DFT results

Q: What does harmonic transition-state theory on rev-vdW-DF2 give for CH3CH2OH* dissociation to CH2CH2OH* + H* on F/Ir(111) with 11.6 F atoms/nm² (1.03 nm² of surface per periodic cell) (remark: this method missed its lab check on clean surfaces' barriers; any barrier to entering the layer is left out)?
A: The log10 γ (reaction probability per gas-phase collision with the surface, no blocking by the layer, 300 °C) is 0.0.

Q: What does harmonic transition-state theory on r2SCAN+rVV10//rev-vdW-DF2 give for Si2H6* dissociation to SiH3SiH2* + H* on O/Ru(0001) with 11.8 O atoms/nm² (1.02 nm² of surface per periodic cell) (remark: the same calculation in rev-vdW-DF2 missed its lab check on clean surfaces' barriers; any barrier to entering the layer is left out)?
A: The log10 γ (reaction probability per gas-phase collision with the surface, no blocking by the layer, 300 °C) is 0.0.

Task: estimate the harmonic transition-state theory on r2SCAN+rVV10//rev-vdW-DF2 result for the reaction Mo((CH3)3CN)2(N(CH3)2)2* → Mo((CH3)3CN)2(N(CH3)2)* + N(CH3)2* on Mo(110) precovered with 9.1 NH per nm² (1.75 nm² cell) (remark: the same calculation in rev-vdW-DF2 missed its lab check on clean surfaces' barriers; the layer rearranges into a higher form than its reference, and a lower one may exist; may be too fast, as any rise to the separated fragments isn't counted).
Answer: log10 γ (reaction probability per gas-phase collision with the surface, no blocking by the layer, 300 °C) -6.3

Q: What does harmonic transition-state theory on optB88-vdW//rev-vdW-DF2 give for the reaction Cu(P(CH3)3)(acac)* → Cu(CH3C(O)CHC(CH2)O)(P(CH3)3)* + H* on Al-terminated θ-CuAl2(001) (acac: acetylacetonate) (remark: the same calculation in rev-vdW-DF2 missed its lab check on barriers; a reactant or product has no intact minimum)?
A: The base-10 logarithm of the reactive sticking coefficient at 300 °C is 0.0.

Task: estimate the harmonic transition-state theory on rev-vdW-DF2 result for the reaction Si3H8* → SiH3SiH2* + SiH3* on Ni/Si-terminated NiSi(010) (axes b < a < c) (remark: this method missed its lab check on barriers).
Answer: base-10 logarithm of the reactive sticking coefficient at 300 °C 0.0

Task: estimate the harmonic transition-state theory on optB88-vdW//rev-vdW-DF2 result for SiH4* dissociation to SiH3* + H* on Cl/Rh(111) with 7.0 Cl atoms/nm² (1.01 nm² of surface per periodic cell) (remark: the same calculation in rev-vdW-DF2 missed its lab check on clean surfaces' barriers).
Answer: log10 γ (reaction probability per gas-phase collision with the surface, no blocking by the layer, 300 °C) 0.0

Task: estimate the harmonic transition-state theory on r2SCAN+rVV10//rev-vdW-DF2 result for the splitting of surface-bound HCl into surface-bound Cl and H on (112)-oriented, Si-terminated tetragonal MoSi2 predosed with oxygen to a surface density of 14.5 atoms/nm² (1.24 nm² of surface per periodic cell) (remark: the same calculation in rev-vdW-DF2 missed its lab check on clean surfaces' barriers; the layer has a lower arrangement that the search missed; the surface itself rearranges; the layer rearranges into a higher form than its reference, and a lower one may exist; may include a further rebuilding of the surface).
Answer: log10 γ (reaction probability per gas-phase collision with the surface, no blocking by the layer, 300 °C) -5.7

Task: estimate the harmonic transition-state theory on RPBE//rev-vdW-DF2 result for the reaction HCl* → Cl* + H* on Si-terminated C54-TiSi2(111) precovered with 7.3 Cl per nm² (1.36 nm² cell) (remark: the layer has a lower arrangement that the search missed; the surface itself rearranges; counts from the reactant's rearranged layer; the top may be too high, as its layer is in a higher form than the reactant's; may include a further rebuilding of the surface).
Answer: log10 γ (reaction probability per gas-phase collision with the surface, no blocking by the layer, 300 °C) -5.9

Task: estimate the harmonic transition-state theory on optB88-vdW//rev-vdW-DF2 result for H2O(ads) → OH(ads) + H(ads) on CoSi2(111) (Si termination, O precoverage 10.8 nm⁻²) (1.12 nm² of surface per periodic cell) (remark: the same calculation in rev-vdW-DF2 missed its lab check on clean surfaces' barriers; the layer has a lower arrangement that the search missed; the barrier may be too high, as the path starts above the reactants' lowest state; the surface itself rearranges; counts from the reactant's rearranged layer; the top may be too high, as its layer is in a higher form than the reactant's; may include a further rebuilding of the surface; may be too fast, as any rise to the separated fragments isn't counted).
Answer: log10 γ (reaction probability per gas-phase collision with the surface, no blocking by the layer, 300 °C) -10.5

Q: What does harmonic transition-state theory on optB88-vdW//rev-vdW-DF2 give for the reaction AlI* → Al* + I* on Al/Ni-terminated NiAl(110) precovered with 3.2 I per nm² (0.94 nm² of surface per periodic cell) (remark: the same calculation in rev-vdW-DF2 missed its lab check on clean surfaces' barriers; the barrier may be too high, as the path starts above the reactants' lowest state; any barrier to entering the layer is left out; an earlier saddle may be higher)?
A: The log10 γ (reaction probability per gas-phase collision with the surface, no blocking by the layer, 300 °C) is 0.0.